Computed values

RPBE run on antimony at the coincidence-lattice interface between the (110) face of Mo and the (001) face of TiN, areal solute density 1/0.84 nm⁻², commensurate 12:10 surface cells, θ = 26.2°, ε(TiN) = -1.9%, -4.1% (remark: the same calculation in r2SCAN missed its lab check; an idealized interface, with no sites tried inside the TiN; the fracture surfaces are metastable) finished: Rice-Wang change in work of separation per solute atom, solute on the Mo fracture surface (negative if embrittling) = -2.36 eV
RPBE run on interstitial N at the coincidence interface of tetragonal MoSi2(110) with TiN(001), areal solute density 1/1.06 nm⁻², commensurate 6:12 surface cells, θ = 1.7°, ε(TiN) = 2.7%, -3.8% (remark: the same calculation in r2SCAN missed its lab check; an idealized interface, with no sites tried inside the TiN) finished: Rice-Wang change in cleavage work per impurity atom (negative when embrittling), impurity left on the MoSi2 side of the cleaved interface = -0.73 eV
r²SCAN run on C1 (CaF2-type) NiSi2 with Mn substituted on Ni sites at the Σ11 (113)[1-10] symmetric tilt grain boundary, 1 solute atom per 0.72 nm² (remark: not checked against measurements; the cut leaves faces that lie above the crystal's plain ones) finished: Rice-Wang change in work of separation per solute atom, solute left in its as-cleaved position (negative if embrittling) = 0.24 eV, change in work of separation per unit area (solute left in its as-cleaved position) = 0.05 J/m^2, energy to transfer the solute from a substitutional site in bulk NiSi2 to the free-surface site where cleavage leaves it = 0.87 eV
RPBE run on Mo at the coincidence interface of Rh(111) with N-terminated wurtzite AlN(000-1), one solute atom per 0.75 nm², matched at 4:3 surface cells, rotated by 30°, AlN strained by -0.1% and -0.1% (remark: the same calculation in r2SCAN missed its lab check; an idealized interface, with no sites tried inside the AlN) finished: Rice-Wang change in work of separation per solute atom, solute on the Rh fracture surface (negative if embrittling) = -0.10 eV
RPBE run on Re at the coincidence interface of Cu(111) with bcc Ta(110), one solute atom per 0.78 nm², matched at 14:10 surface cells, rotated by 10.2°, Ta strained by 3.1% and -2.7% (remark: the same calculation in r2SCAN missed its lab check; an idealized interface, with no sites tried inside the Ta; the conductor would break within itself first) finished: Rice-Wang change in work of separation per solute atom, solute on the Cu fracture surface (negative if embrittling) = 1.47 eV
GGA-PBEsol run on Ni at the coincidence heterointerface of Ir(111) on Si-terminated 3C-SiC(111), areal solute density 1/0.77 nm⁻², commensurate 4:3 surface cells, θ = 30°, ε(SiC) = 1.9%, 1.9% (remark: the same calculation in r2SCAN missed its lab check; an idealized interface, with no sites tried inside the SiC; the conductor would break within itself first; includes a transfer of charge that parted faces wouldn't have) finished: Rice-Wang change in cleavage work per impurity atom (negative when embrittling), impurity left on the SiC side of the cleaved interface = 0.29 eV
r²SCAN+rVV10 run on Ge at the CSL interface of Cu(111) with two graphene layers, 1 solute atom/0.66 nm², supercell matching 12:13 surface cells, rotation θ = 16.1°, ε(graphene) = -1.5%, -1.5% (remark: the same calculation in r2SCAN missed its lab check; an idealized interface, with no sites tried inside the graphene) finished: Rice–Wang ΔW_sep per solute atom (solute on the graphene fracture surface, < 0 if embrittling) = 4.31 eV, ΔW_sep (per unit area, solute on graphene fracture surface) = 1.05 J/m^2
RPBE run on platinum at the coincidence interface joining Ru(0001) to bcc Ta(110), 1 solute per 0.76 nm², 6:5 surface unit cell match, twist angle 19.5°, Ta strain 0.2% and -1.8% (remark: the same calculation in r2SCAN missed its lab check; an idealized interface, with no sites tried inside the Ta; the conductor would break within itself first) finished: Rice-Wang change in work of separation per solute atom, solute on the Ta fracture surface (negative if embrittling) = -1.18 eV
GGA-PBEsol run on Ni at the Cu(111)/Ta2N(0001) coincidence interface (trigonal Ta2N, Ta-terminated), areal solute density 1/0.72 nm⁻², commensurate 13:9 surface cells, θ = 13.9°, ε(Ta2N) = -1.2%, -1.2% (remark: the same calculation in r2SCAN missed its lab check; an idealized interface, with no sites tried inside the Ta2N; the conductor would break within itself first) finished: Rice-Wang change in work of separation per solute atom, solute on the Cu fracture surface (negative if embrittling) = 0.25 eV
GGA-PBEsol run on aluminum substituted on a Si site at the CSL interface between C54-type TiSi2(001) and Ta-terminated WC-type TaN(0001), 1.38 nm² per solute atom, 7:19 coincidence of surface unit cells, 4.2° in-plane rotation, strain in TaN of -1.2% and -1.8%, a-axis shortest and c-axis longest (remark: the same calculation in r2SCAN missed its lab check; an idealized interface, with no sites tried inside the TaN; the conductor would break within itself first) finished: Rice-Wang change in cleavage work per impurity atom (negative when embrittling), impurity left on the TiSi2 side of the cleaved interface = -0.51 eV
r²SCAN run on C at the coincidence heterointerface of Cu(111) on Si-terminated 3C-SiC(111), areal solute density 1/0.72 nm⁻², commensurate 13:9 surface cells, θ = 13.9°, ε(SiC) = -1.4%, -1.4% (remark: this method missed its lab check; an idealized interface, with no sites tried inside the SiC; the conductor would break within itself first) finished: Rice-Wang change in work of separation per solute atom, solute on the Cu fracture surface (negative if embrittling) = 0.19 eV, work of separation with solute minus that without, per area (solute on the Cu side of the fracture) = 0.04 J/m^2
r²SCAN run on S at the Ru(0001)/N-terminated wurtzite AlN(000-1) coincidence interface, areal solute density 1/0.76 nm⁻², commensurate 4:3 surface cells, θ = 30°, ε(AlN) = 0.5%, 0.5% (remark: this method missed its lab check; an idealized interface, with no sites tried inside the AlN; includes a transfer of charge that parted faces wouldn't have) finished: Rice-Wang change in cleavage work per impurity atom (negative when embrittling), impurity left on the AlN side of the cleaved interface = -0.56 eV, ΔW_sep (solute on the AlN fracture surface) = -0.12 J/m^2
r²SCAN run on fluorine at the coincidence-lattice interface of copper (111) with the aluminum-terminated (0001) face of α-phase Al2O3, areal solute density 1/0.72 nm⁻², commensurate 13:4 surface cells, θ = 13.9°, ε(Al2O3) = -4.2%, -4.2% (remark: this method missed its lab check; an idealized interface, with no sites tried inside the Al2O3; the cell's two interfaces act on each other across the thin layer; the fracture surfaces are metastable) finished: Rice-Wang change in work of separation per solute atom, solute on the Cu fracture surface (negative if embrittling) = -0.64 eV, work of separation with solute minus that without, per area (solute on the Cu side of the fracture) = -0.14 J/m^2
RPBE run on Ar at the bcc Mo Σ13 (431)[-111] symmetric tilt boundary, 1 solute atom per 1.01 nm² (remark: only its sign in r2SCAN was checked against measurements) finished: ΔW_sep per solute atom (Rice-Wang), solute at the most stable site of either fracture surface, negative for embrittlement = -6.70 eV
RPBE run on Ar at the Σ5 (310)[001] symmetric tilt grain boundary in fcc Cu, one solute atom per 0.81 nm² (remark: only its sign in r2SCAN was checked against measurements) finished: Rice-Wang change in work of separation per solute atom, solute left in its as-cleaved position (negative if embrittling) = -3.77 eV
GGA-PBEsol run on B substituting for Si at the metastable form of the coincidence interface of Si-terminated NiSi2(111) with N-terminated TiN(111), areal solute density 1/0.88 nm⁻², commensurate 7:12 surface cells, θ = 10.9°, ε(TiN) = -2.8%, -2.8% (remark: the same calculation in r2SCAN missed its lab check; an idealized interface, with no sites tried inside the TiN; the clean interface may be only metastable; the fracture surfaces are metastable; the conductor would break within itself first) finished: Rice-Wang change in cleavage work per impurity atom (negative when embrittling), impurity left on the NiSi2 side of the cleaved interface = 1.16 eV
GGA-PBEsol run on H at the Cu(111)/Al-terminated wurtzite AlN(0001) coincidence interface, areal solute density 1/0.72 nm⁻², commensurate 13:9 surface cells, θ = 13.9°, ε(AlN) = -2.2%, -2.2% (remark: the same calculation in r2SCAN missed its lab check; an idealized interface, with no sites tried inside the AlN; the conductor would break within itself first) finished: Rice-Wang change in work of separation per solute atom, solute on the Cu fracture surface (negative if embrittling) = -0.48 eV
GGA-PBEsol run on Sb substituting for Si at the coincidence interface of tetragonal MoSi2(110) with N-terminated WC-type TaN(0001), one solute atom per 0.71 nm², matched at 4:9 surface cells, rotated by 0.1°, TaN strained by 2.8% and 2.5% (remark: the same calculation in r2SCAN missed its lab check; an idealized interface, with no sites tried inside the TaN; the fracture surfaces are metastable) finished: Rice-Wang change in cleavage work per impurity atom (negative when embrittling), impurity left on the MoSi2 side of the cleaved interface = -1.51 eV
r²SCAN run on Rh (fcc) sigma-9 (114)[1-10] symmetric tilt boundary containing Ta, 1 solute atom per 1.23 nm² (remark: only its sign was checked against measurements; the host has moments that may be an artifact; the fracture surfaces are metastable) finished: ΔW_sep per solute atom (Rice-Wang), solute at the most stable site of either fracture surface, negative for embrittlement = -0.19 eV, work of separation with solute minus that without, per area (solute at the most stable site of either fracture surface) = -0.02 J/m^2
r²SCAN run on substitutional Mg at the Rh site of the Σ5 (310)[001] symmetric tilt grain boundary in CsCl-type RhAl, 1 solute atom per 0.84 nm² (remark: not checked against measurements) finished: ΔW_sep per solute atom (Rice-Wang), solute at the most stable site of either fracture surface, negative for embrittlement = -2.20 eV, work of separation with solute minus that without, per area (solute at the most stable site of either fracture surface) = -0.42 J/m^2, segregation energy at the free surface for the solute in its preferred site on either fracture surface, zero at a substitutional site in bulk RhAl (negative = segregates) = -3.86 eV
RPBE run on θ-CuAl2 with Ge substituted on Cu sites at the (112)[1-10] symmetric tilt grain boundary, 1 solute atom per 0.83 nm² (remark: not checked against measurements; a lower, rearranged form isn't counted; the fracture surfaces are metastable) finished: ΔW_sep per solute atom (Rice-Wang), solute at the most stable site of either fracture surface, negative for embrittlement = -1.03 eV
RPBE run on Mn substituting for Al at the NiAl(110)/Ta-terminated WC-type TaN(0001) coincidence interface, areal solute density 1/1.51 nm⁻², commensurate 13:20 surface cells, θ = 16.1°, ε(TaN) = 1.5%, -0.6% (remark: the same calculation in r2SCAN missed its lab check; an idealized interface, with no sites tried inside the TaN; the conductor would break within itself first) finished: Rice-Wang change in cleavage work per impurity atom (negative when embrittling), impurity left on the NiAl side of the cleaved interface = 0.32 eV
r²SCAN run on Pd at the coincidence interface of Ru(0001) with N-terminated TiN(111), one solute atom per 1.01 nm², matched at 16:13 surface cells, rotated by 13.9°, TiN strained by 0.3% and 0.3% (remark: this method missed its lab check; an idealized interface, with no sites tried inside the TiN) finished: Rice-Wang change in cleavage work per impurity atom (negative when embrittling), impurity left on the TiN side of the cleaved interface = 0.85 eV, ΔW_sep (solute on the TiN fracture surface) = 0.13 J/m^2
GGA-PBEsol run on O at the Σ5 (001) twist grain boundary in fcc Al, 1 solute atom per 0.80 nm² (remark: only its sign in r2SCAN was checked against measurements) finished: ΔW_sep per solute atom (Rice-Wang), solute at the most stable site of either fracture surface, negative for embrittlement = 0.04 eV
RPBE run on Ru substituting for Co at the coincidence interface of Si-terminated CoSi2(111) with N-terminated WC-type TaN(0001), one solute atom per 0.86 nm², matched at 7:12 surface cells, rotated by 10.9°, TaN strained by -2.2% and -2.2% (remark: the same calculation in r2SCAN missed its lab check; an idealized interface, with no sites tried inside the TaN; a lower structure may exist; the clean interface may be only metastable; the conductor would break within itself first; the fracture surfaces are metastable) finished: Rice-Wang change in cleavage work per impurity atom (negative when embrittling), impurity left on the CoSi2 side of the cleaved interface = 0.60 eV
r²SCAN run on Co at the coincidence interface of Ir(111) with bcc Ta(110), one solute atom per 0.77 nm², matched at 6:5 surface cells, rotated by 19.5°, Ta strained by 0.8% and -1.3% (remark: this method missed its lab check; an idealized interface, with no sites tried inside the Ta; the conductor would break within itself first) finished: Rice-Wang change in work of separation per solute atom, solute on the Ta fracture surface (negative if embrittling) = 0.20 eV, work of separation with solute minus that without, per area (solute on the Ta side of the fracture) = 0.04 J/m^2
r²SCAN run on substitutional Cu on the Ni sublattice at the NiAl(110)/bcc Ta(110) coincidence interface, 1 solute per 0.70 nm², 2:3 surface unit cell match, twist angle 0°, Ta strain 0.1% and 0.1% (remark: this method missed its lab check; an idealized interface, with no sites tried inside the Ta; the conductor would break within itself first) finished: Rice-Wang change in work of separation per solute atom, solute on the Ta fracture surface (negative if embrittling) = 0.49 eV, work of separation with solute minus that without, per area (solute on the Ta side of the fracture) = 0.11 J/m^2
GGA-PBEsol run on Co at the Mo/TaN coincidence phase boundary, (110) plane of Mo against the N-terminated (0001) plane of WC-type TaN, areal solute density 1/1.05 nm⁻², commensurate 15:14 surface cells, θ = 0.4°, ε(TaN) = 1.4%, -0.7% (remark: the same calculation in r2SCAN missed its lab check; an idealized interface, with no sites tried inside the TaN; the fracture surfaces are metastable) finished: Rice-Wang change in cleavage work per impurity atom (negative when embrittling), impurity left on the TaN side of the cleaved interface = -0.42 eV
r²SCAN run on substitutional Ag at the Ir site of the Σ5 (310)[001] symmetric tilt grain boundary in CsCl-type IrAl, 1 solute atom per 0.85 nm² (remark: not checked against measurements) finished: ΔW_sep per solute atom (Rice-Wang), solute at the most stable site of either fracture surface, negative for embrittlement = -0.96 eV, work of separation with solute minus that without, per area (solute at the most stable site of either fracture surface) = -0.18 J/m^2, segregation energy at the free surface for the solute in its preferred site on either fracture surface, zero at a substitutional site in bulk IrAl (negative = segregates) = -1.83 eV
GGA-PBEsol run on Sn at the Σ3 symmetric tilt boundary with (111) boundary plane and [1-10] tilt axis in fcc Ir, 1 solute atom per 0.77 nm² (remark: only its sign in r2SCAN was checked against measurements) finished: ΔW_sep per solute atom (Rice-Wang), solute at the most stable site of either fracture surface, negative for embrittlement = -2.03 eV
RPBE run on Mn-on-Si substitutional defect at the Σ9 (221)/[1-10] symmetric tilt GB in CoSi2 (fluorite structure), 1 solute atom per 1.27 nm² (remark: not checked against measurements) finished: ΔW_sep per solute atom (Rice-Wang), solute at the most stable site of either fracture surface, negative for embrittlement = 0.22 eV
RPBE run on interstitial Cu at the Σ5 (210)[001] symmetric tilt grain boundary in rock-salt TiN, one solute atom per 0.80 nm² (remark: not checked against measurements) finished: ΔW_sep per solute atom (Rice-Wang), solute at the most stable site of either fracture surface, negative for embrittlement = 0.15 eV